DFT results

SnMoS4 (tin molybdenum sulfide), tantalum substitutional on molybdenum (Ta_Mo) in a sheet, 16.7% Ta substitution by PBEsol -> distance between the outermost atomic planes 3.179 Å, average nearest-neighbor distance at the 6-coordinate dopant site 2.465 Å, change in the in-plane area per atom 0.734 %